* Pa₄PuO₁₀ (R3̄m, no. 166): r²SCAN mean atomic volume 13.6 Å3/atom
* Cu₂ZnGeTe₂S₂ (Fmm2, no. 42): r²SCAN mean atomic volume 22.6 Å3/atom
* Mg14HfSb (Amm2): r²SCAN mean atomic volume 22.3 Å3/atom
* Tl3OBr (P63/mmc): r2SCAN+rVV10 mean atomic volume 26.5 Å3/atom
* C36H12F4N4 (P-1): r2SCAN+rVV10 mean atomic volume 10.7 Å3/atom
* InSn₂ (I4/mmm, no. 139): r²SCAN mean atomic volume 27.1 Å3/atom
* Ac₂GeTe (R3̄m, no. 166): r2SCAN+rVV10 mean atomic volume 36.5 Å3/atom
* Pd4GeSi (Pnma): r²SCAN mean atomic volume 14.6 Å3/atom
* Na₂LiRhCl₆ (R3, no. 146): r²SCAN mean atomic volume 23.6 Å3/atom
* Y₅Ag₂Si₂ (Cmce, no. 64): r²SCAN mean atomic volume 24.5 Å3/atom
* C₃₀H₄₄N₂O₄ (P1̄, no. 2): r2SCAN+rVV10 mean atomic volume 8.1 Å3/atom
* Ti2Co2IrPtAl2 (P-4m2): r²SCAN mean atomic volume 13.7 Å3/atom
* Ba₄CdIn (P4/mmm, no. 123): r²SCAN mean atomic volume 48.0 Å3/atom
* Li₆CaI₈ (Fm3̄m, no. 225): r2SCAN+rVV10 mean atomic volume 29.2 Å3/atom
* K4NiF6 (R-3c): r2SCAN+U mean atomic volume 16.3 Å3/atom
* CuIn5Te8 (P-42m): r2SCAN+rVV10 mean atomic volume 34.1 Å3/atom